Computed values

Nb$_{4}$AlSb$_{2}$ (space group I4/mcm) by r2SCAN -> average net Bader charge per Nb atom 0.50 e, average net Bader charge per Sb atom -0.94 e
Ni$_{2}$B (space group Fddd) by r2SCAN -> average net Bader charge per Ni atom 0.11 e, average net Bader charge per B atom -0.22 e
PuHBr4 (space group P-1) by r2SCAN+rVV10 -> average net Bader charge per Pu atom 1.92 e, average net Bader charge per H atom 0.29 e, average net Bader charge per Br atom -0.55 e
La$_{2}$CrC$_{2}$ (space group P4$_{2}$/mnm) by r2SCAN -> average net Bader charge per La atom 1.18 e, average net Bader charge per Cr atom 0.94 e, average net Bader charge per C atom -1.65 e